DFT results

vacuum-separated HfO2 (001) slab containing 8 cation planes and constructed from the antipolar orthorhombic structure (space group Pbca), indices based on a 10.0 × 5.2 × 5.0 Å unit cell, bare surfaces
functional: r2SCAN+rVV10
remark: not checked against measurements
mean cation Bader charge in cation layer 1 (counted from the surface, mean of both faces): 2.59 e
mean cation Bader charge in cation layer 2 (counted from the surface, mean of both faces): 2.64 e
mean cation Bader charge in cation layer 3 (counted from the surface, mean of both faces): 2.66 e
mean cation Bader charge in cation layer 4 (counted from the surface, mean of both faces): 2.66 e